According to ωB97M-V without VV10//ωB97X-D3(BJ), gaseous ScCl3(C2H4) (name: trichloro(ethylene)scandium) has a total dipole moment of 4.16 D. According to PBE0-D3(BJ), gaseous B(SiH3)Cl2 has a total dipole moment of 0.44 D, a HOMO energy level of -8.38 eV, a calculated HOMO/LUMO gap, ΔEH-L of 6.13 eV, a ZPVE of 80.9 kJ mol⁻¹, a standard molar entropy S°_m(298 K) of 343 J/(mol K) and a harmonic IR peak position of the most intense band of 856 cm^-1. According to PBE0-D3(BJ), gaseous BiEt3 has a total dipole moment of 0.21 D, a HOMO energy level of -6.27 eV, a calculated HOMO/LUMO gap, ΔEH-L of 6.09 eV, a ZPVE of 510.7 kJ mol⁻¹, a standard molar entropy S°_m(298 K) of 449 J/(mol K) and a harmonic IR peak position of the most intense band of 3029 cm^-1. According to PBE0-D3(BJ), gaseous [Bi(OEt)3]2 has a total dipole moment of 1.67 D, a HOMO energy level of -7.09 eV, a calculated HOMO/LUMO gap, ΔEH-L of 5.96 eV, a ZPVE of 1104.1 kJ mol⁻¹, a standard molar entropy S°_m(298 K) of 828 J/(mol K) and a harmonic IR peak position of the most intense band of 1137 cm^-1. At the PBE0-D3(BJ) level, gaseous NbO(OH)3 shows a total dipole moment of 0.50 D, a HOMO energy level of -9.36 eV, a calculated HOMO/LUMO gap, ΔEH-L of 8.53 eV, a ZPVE of 111.8 kJ mol⁻¹, a standard molar entropy S°_m(298 K) of 344 J/(mol K) and a harmonic IR peak position of the most intense band of 3938 cm^-1. According to ωB97M-V without VV10//ωB97X-D3(BJ), gaseous SnF3Br (name: bromotrifluorotin) has a total dipole moment of 2.20 D. According to ωB97M-V without VV10//ωB97X-D3(BJ), gaseous HfPhCl3 (name: trichloro(phenyl)hafnium) has a total dipole moment of 2.15 D. At the scalar-relativistic r2SCAN level, an isolated pair of neutral Ne and Y atoms (lowest electronic state found, positive if the Y end is positive) shows a dipole moment at R = 0.2 Å of 0.07 D, a dipole moment at R = 0.25 Å of 0.39 D, a dipole moment at R = 0.3 Å of 2.74 D, a dipole moment at R = 0.35 Å of 3.15 D, a dipole moment at R = 0.4 Å of 3.43 D and a dipole moment at R = 0.45 Å of 3.52 D. At the PBE0-D3(BJ) level, gaseous SnMeCl3 shows a total dipole moment of 3.33 D, a HOMO energy level of -9.09 eV, a calculated HOMO/LUMO gap, ΔEH-L of 7.03 eV, a ZPVE of 104.6 kJ mol⁻¹, a standard molar entropy S°_m(298 K) of 386 J/(mol K) and a harmonic IR peak position of the most intense band of 384 cm^-1. At the ωB97M-V without VV10//ωB97X-D3(BJ) level, gaseous GeMe3(vinyl) (name: trimethyl(vinyl)germane) shows a total dipole moment of 0.19 D. At the ωB97X-D3(BJ) level, gaseous MoO(OB(OSiH3)2)Cl3 shows a permanent dipole moment of 3.47 D. According to scalar-relativistic r2SCAN, an isolated pair of neutral Ar and Nb atoms (lowest electronic state found, positive if the Nb end is positive) has a dipole moment at R = 2 Å of -1.36 D, a dipole moment at R = 2.2 Å of -1.51 D, a dipole moment at R = 2.4 Å of -1.55 D, a dipole moment at R = 2.6 Å of -1.49 D and a dipole moment at R = 2.8 Å of -1.33 D. At the scalar-relativistic r2SCAN level, an isolated neutral S–Tc atom pair (positive sign corresponds to δ+ on Tc, lowest electronic state obtained) shows a dipole moment at R = 0.25 Å of -0.07 D, a dipole moment at R = 0.3 Å of -0.91 D, a dipole moment at R = 0.35 Å of -0.44 D, a dipole moment at R = 0.4 Å of -0.51 D, a dipole moment at R = 0.45 Å of -0.62 D and a dipole moment at R = 0.5 Å of -0.44 D. According to ωB97M-V without VV10//ωB97X-D3(BJ), gaseous GeH(NH2)2 (name: diamidohydridogermanium) has a total dipole moment of 1.66 D. According to scalar-relativistic r2SCAN, an isolated neutral V–Se atom pair (positive sign corresponds to δ+ on Se, lowest electronic state obtained) has a dipole moment at R = 1.2 Å of 0.45 D, a dipole moment at R = 1.3 Å of -0.28 D, a dipole moment at R = 1.4 Å of -1.44 D, a dipole moment at R = 1.5 Å of -2.18 D, a dipole moment at R = 1.6 Å of -2.74 D and a dipole moment at R = 1.8 Å of -3.71 D. According to ωB97M-V without VV10//ωB97X-D3(BJ), gaseous RuO2Br (name: bromodioxoruthenium) has a total dipole moment of 0.51 D.